First-principles data

formula  symmetry  system  method  remark  result
TiSn2PtSe8  P2/m  -  BEEF-vdW  -  density of states within about 0.4 eV of the Fermi energy 0.311 states/eV per atom
(110)-oriented PdAg$_{2}$GaF$_{6}$ surface  P-1  6.5 Å slab  PBEsol  -  workfunction 6.74 eV
W2GaSi3  P4mm  neutral W vacancy (next to 1 Ga and 9 Si), 24-atom cell  v2-sregTM  -  density of states within about 0.4 eV of the Fermi energy 0.321 states/eV per atom
V$_{3}$Se$_{2}$  I4/mmm  -  r²SCAN+D3(BJ)  -  mean atomic volume 16.1 Å³/atom
Sr$_{2}$TiTaO$_{6}$  Fm-3m  -  BEEF-vdW  -  density of states within about 0.4 eV of the Fermi energy 0.234 states/eV per atom
Ru$_{3}$GaAl$_{2}$  Cmmm  $\mathrm{v_{Ru}}^{0}$ (next to 6 Al and 2 Ga), 24-atom supercell  vdW-DF-C09  -  density of states within about 0.4 eV of the Fermi energy 0.759 states/eV per atom
(001)-oriented CrB-type yttrium monosilicide surface  -  22.8 Å slab  LDA  -  density of states within about 0.2 eV of the Fermi energy 0.600 states/eV per atom
Ti$_{5}$Ru$_{6}$As  -  (001) thin film, thickness: approx. 13 Å, indexing: ordered cell, substitution: Hf for outermost Ti  HSE06  -  workfunction 4.42 eV
(010)-oriented RhNi$_{3}$Si$_{2}$ surface  Pmc2$_{1}$  13.8 Å slab  HSE06  -  density of states within about 0.2 eV of the Fermi energy 0.188 states/eV per atom
(110)-oriented RhPtGe surface  F-43m  10.1 Å slab  PET-OMat-S (machine-learned potential)  -  surface energy γ 1.47 J m⁻²
In$_{7}$P$_{2}$Sb$_{5}$  Cm  $\mathrm{Zn_{In}}$ (site 4 of 7), 1 out of 21  r2SCAN  -  lattice parameter a 7.754 Å; b lattice parameter 4.472 Å; unit cell dimension c 25.92 Å; average bond length at the dopant site (4 nearest neighbors) 2.623 Å; relative change in mean atomic volume -1.456 %
(100)-oriented Zr$_{4}$RhGe surface  I422  9.8 Å slab  r²SCAN+SOC  -  workfunction 3.18 eV
Cs$_{2}$Tl$_{3}$Cl$_{5}$  C2/m  -  HSE06  -  mean atomic volume 38.6 Å³/atom
(10-10)-oriented YAuSi surface  P-62m  12.0 Å slab  PBEsol  -  workfunction 2.99 eV
HfNAt  Pmmn  sheet, 2 layers  HSE06+D3  -  calculated band gap 1.97 eV
Ba$_{2}$MgSeO$_{6}$  Fm-3m  -  LDA  doubtful: it includes the strain energy of another functional's geometry  formation enthalpy -2.49 eV per atom
CuAsF$_{5}$  C2/c  two-dimensional structure, 2-layer  LDA  not the ground state; doubtful: the k-points may have missed a band edge, or a crossing of bands  electron affinity χ 7.67 eV
BaCaLa2Rh  P2/m  Cd substituting for Ca, 1 in 6  BEEF-vdW  doubtful: it includes the strain energy of another functional's geometry  substitution energy -0.14 eV
Y$_{2}$C (diyttrium carbide)  -  (10-11) thin film, ~9 Å thick, outermost Y replaced by Sc  PBEsol  -  workfunction 2.82 eV
RuO$_{2}$ (ruthenium(IV) oxide)  P4$_{2}$/mnm  $\mathrm{Cd_{Ru}}$, doped with 12.5% cadmium  r2SCAN  doubtful: the average over energy may be far from the value at the Fermi level itself, and can even change the other way  density of states within about 0.4 eV of the Fermi energy 0.571 states/eV per atom
ε-FeSi  P213  Ni substituting for Fe, 1 in 16  PBEsol  -  total spin moment m$_{s}$ of the cell 1.998 Bohr magnetons; maximum local spin moment 0.316 Bohr magnetons
ordered Sn$_{0.25}$Ge$_{0.75}$Se$_{0.25}$S$_{0.25}$Te$_{0.5}$  Pm  -  PBEsol  doubtful: the gap is so narrow that the bands may be inverted  hole eff. mass (directional harmonic avg.) 0.096 mₑ
BaSn$_{2}$Ge$_{2}$  I4/mmm  -  r2SCAN  -  lattice parameter a 5.005 Å; unit cell dimension c 11.43 Å; crystal density 6.030 g/cm3; average nearest-neighbor distance 3.025 Å; min. internuclear distance 2.757 Å
Ta4GeSi  P4/mcc  -  r²SCAN+SOC  -  density of states within about 0.4 eV of the Fermi energy 0.491 states/eV per atom